Calculated properties

Compound, Case, Functional, Remark, Result
hydroxylated (101) face of α-cristobalite (SiO2) bearing 4.9 Q³ silanols per nm², "etch step (*NH)Si(CH3)3 + HF(g) → *NH2 + SiF(CH3)3(g) (HF breaking the last Si-N back bond), periodic slab with a lateral area of 1.63 nm²", HSE06-D3(BJ)//r2SCAN+rVV10, not checked against measurements; a proton is already shared or passed in the adsorbed state, adsorption energy before reaction (negative if bound) -0.76 eV
"Si(100)-(2×1), with one H on each dimer atom", "etch step (*Si)2(*SiH)SiI + I(g) → (*Si)2SiI2 + *SiH• (I• breaking the Si-Si dimer bond), 1.18 nm² cell", r2SCAN+rVV10, not checked against measurements; without the halogen atom's spin-orbit coupling, adsorption energy before reaction (negative if bound) -0.57 eV
"bare Ge(111), with adatoms and rest atoms (2×2)", "etch step SF4(g) → F (on 1 Ge) + SF3 (on 1 Ge) (SF4 breaking its S-F bond), 1.66 nm² cell", RPBE//r2SCAN+rVV10, not checked against measurements, adsorption energy before reaction (negative if bound) 0.04 eV; reaction energy (from the separated reactants to the product) -1.48 eV